{"compound": "electron-induced dipolar dissociation of gaseous PS₂ into S⁻ and PS⁺", "method": "ωB97M-V//ωB97X-D3(BJ)", "remark": "not checked against measurements", "thermodynamic energy threshold E_thr at 0 K [eV]": 8.84}
{"compound": "clean CoSi₂(111) surface with Si–Co–Si trilayer termination", "system": "C atom (bonded to H, 2 C and Pt; one of 3 alike) of intact adsorbed Pt(MeCp)Me3, surface coverage 0.91 nm⁻²", "method": "r2SCAN ΔSCF on r2SCAN+rVV10 geometries", "remark": "not checked against measurements", "core-level C 1s binding-energy shift (relative to C bonded to H, 2 C and Pt in gaseous Pt(MeCp)Me3, 1.43, 1.43 and 2.33 Å from its heavy neighbours, after adding the adsorbate-free surface's work function) [eV]": -0.08, "initial-state part of the C 1s shift (relative to C bonded to H, 2 C and Pt in gaseous Pt(MeCp)Me3, 1.43, 1.43 and 2.33 Å from its heavy neighbours, after adding the adsorbate-free surface's work function) [eV]": 1.97, "final-state (screening) part of the C 1s shift (relative to C bonded to H, 2 C and Pt in gaseous Pt(MeCp)Me3, 1.43, 1.43 and 2.33 Å from its heavy neighbours, after adding the adsorbate-free surface's work function) [eV]": -2.05}